We ran PW91 on a sheet of Ca2FeO3Cl (in-plane εxx = εyy = +2%) (remark: doubtful) and found that its mean density of states in a window of roughly ±0.2 eV centred on EF is 0.216 states/eV per atom and its spin polarization near EF is -61.35 %.

When CaTaFe4 (space group F-43m, no. 216) (+3% biaxial (001) strain at constant perpendicular cell length) is calculated with MACE-MPA-0 (machine-learned potential), the elastic strain energy is 23.56 meV/atom and the average in-plane normal stress (+ tensile, − compressive) is 7.913 GPa.